Simulation summary

Q: What does PBEsol give for NiLaO3 (#167)?
A: The density of states within about 0.4 eV of the Fermi level is 0.414 states/eV per atom.

Task: estimate the HSE06 result for the Ni_Cu defect in GaCuTa4 (#97) (site fraction 1/4).
Answer: density of states within about 0.4 eV of the Fermi level 0.528 states/eV per atom

Q: What does rVV10 give for the Cl_Te defect (site 1 of 4) in Mo3TiTe8 (#8) (site fraction 1/16)?
A: The density of states within about 0.4 eV of the Fermi level is 0.453 states/eV per atom.

Q: What does PBEsol give for the neutral V_Pd defect (next to 8 Pd and 4 Sc) in Pd6ScMg (#123) (calculated in a cell of 32 atoms)?
A: The density of states within about 0.4 eV of the Fermi level is 0.781 states/eV per atom.

Q: What does BEEF-vdW give for Ni5Cr (#189)?
A: The density of states within about 0.4 eV of the Fermi level is 1.643 states/eV per atom, the spin polarisation near the Fermi level is 19.39 % and the largest spin moment on one atom is 1.419 μB.

Q: What does rMS-RPBEl give for the neutral V_Si defect in Al4Fe5Si (#123) (calculated in a cell of 40 atoms)?
A: The density of states within about 0.4 eV of the Fermi level is 0.823 states/eV per atom, the spin polarisation near the Fermi level is -61.59 %, the net spin moment of the cell is 14.79 μB and the largest spin moment on one atom is 0.937 μB.

Q: What does HSE06 give for Zn3Ir2NiLa3 (#189)?
A: The density of states within about 0.4 eV of the Fermi level is 0.453 states/eV per atom.

Task: estimate the PBEsol result for the neutral N_i defect in CuRh2Ge (#225) (calculated in a cell of 32 atoms).
Answer: density of states within about 0.4 eV of the Fermi level 0.418 states/eV per atom

Q: What does PBEsol give for the neutral Zn_Ag defect in Zn2AgBa (#160) (calculated in a cell of 32 atoms)?
A: The density of states within about 0.4 eV of the Fermi level is 0.590 states/eV per atom.

Q: What does BEEF-vdW give for the neutral Sn_Sr defect in SnCu2SrSb2 (#164) (calculated in a cell of 24 atoms) (remark: doubtful)?
A: The density of states within about 0.4 eV of the Fermi level is 0.253 states/eV per atom.

Q: What does r2SCAN-L give for Mo4Cr9 (R-3m)?
A: The density of states within about 0.4 eV of the Fermi level is 1.193 states/eV per atom.

Task: estimate the HSE06 result for CoPtSi (F-43m).
Answer: density of states within about 0.4 eV of the Fermi level 0.307 states/eV per atom

Task: estimate the rev-vdW-DF2 result for a neutral Pd-on-Pt antisite in RhPt3Pd3 (R-3) (28-atom cell).
Answer: density of states within about 0.4 eV of the Fermi level 1.624 states/eV per atom

Q: What does r2SCAN+SOC give for the Pb_Sn defect in Sn3Cu10 (#176) (site fraction 1/6)?
A: The density of states within about 0.4 eV of the Fermi level is 0.222 states/eV per atom.

Q: What does HSE06 give for the neutral Mo_Ti defect (site 3 of 4) in MoTi2C2Si (#156) (calculated in a cell of 48 atoms)?
A: The density of states within about 0.4 eV of the Fermi level is 0.323 states/eV per atom.

Q: What does PBEsol give for the neutral Sn_Ga defect (5-fold site) in SnGa3Rh4Sr2 (#115) (calculated in a cell of 30 atoms)?
A: The density of states within about 0.4 eV of the Fermi level is 0.453 states/eV per atom.

Task: estimate the r2SCAN+D3(BJ) result for W3NbS7Se (#156).
Answer: density of states within about 0.4 eV of the Fermi level 0.203 states/eV per atom

Q: What does BEEF-vdW give for Cu4LuYO8 (#82)?
A: The density of states within about 0.4 eV of the Fermi level is 0.361 states/eV per atom, the spin polarisation near the Fermi level is 35.60 % and the largest spin moment on one atom is 0.255 μB.

Task: estimate the HISS result for P substituting for Se (site 6 of 6) in TiSnTaSe6 (P3m1) (1 in 24).
Answer: density of states within about 0.4 eV of the Fermi level 0.209 states/eV per atom

Task: estimate the HSEsol result for Zr10AlSn5 (C2) (middle pair).
Answer: density of states within about 0.4 eV of the Fermi level 0.438 states/eV per atom

Q: What does HSE06 give for Pd substituting for Cu in Ti3Ru2Cu (P4/mmm) (1 in 4)?
A: The density of states within about 0.4 eV of the Fermi level is 0.406 states/eV per atom.

Q: What does HSE06 give for Zn substituting for Au in Nb3Au2 (I4/mmm) (1 in 10)?
A: The density of states within about 0.4 eV of the Fermi level is 0.467 states/eV per atom.

Q: What does TASK give for the neutral Se_i defect in Ni2Se3 (#167) (calculated in a cell of 30 atoms)?
A: The density of states within about 0.4 eV of the Fermi level is 0.583 states/eV per atom.

Task: estimate the HSEsol result for the neutral V_Ag defect (next to 8 Ag and 4 Al) in AlInAg6 (#123) (calculated in a cell of 32 atoms).
Answer: density of states within about 0.4 eV of the Fermi level 0.281 states/eV per atom

Q: What does PBEsol give for Pt2Ir3La (#191)?
A: The density of states within about 0.4 eV of the Fermi level is 0.825 states/eV per atom.

Q: What does r2SCAN+SOC give for InPd4La2Si3 (#115)?
A: The density of states within about 0.4 eV of the Fermi level is 0.531 states/eV per atom.

Task: estimate the r2SCAN result for Cd5STe4 (#87).
Answer: density of states within about 0.4 eV of the Fermi level 0.315 states/eV per atom

Q: What does PBEsol give for epsilon-tantalum nitride (#189)?
A: The density of states within about 0.4 eV of the Fermi level is 0.112 states/eV per atom.

Task: estimate the r2SCAN result for the neutral V_Zn defect (next to 1 Ag, 1 Hf and 12 Zn) in Zn14AgHf (#38) (calculated in a cell of 32 atoms).
Answer: density of states within about 0.4 eV of the Fermi level 0.299 states/eV per atom

Task: estimate the r2SCAN result for the P_O defect (next to 1 Nb and 2 V) in NbVO4 (#119) (site fraction 1/20) (remark: doubtful: the average over energy may be far from the value at the Fermi level itself, and can even change the other way).
Answer: density of states within about 0.4 eV of the Fermi level 0.205 states/eV per atom

Q: What does HSE06 give for Ba2NiBiO6 (Fm-3m) (remark: doubtful)?
A: The density of states within about 0.4 eV of the Fermi level is 0.098 states/eV per atom.

Q: What does MS-B86bl give for the neutral Hf_V defect (site 2 of 2) in Ga6V6Hf (#71) (calculated in a cell of 26 atoms)?
A: The density of states within about 0.4 eV of the Fermi level is 0.806 states/eV per atom.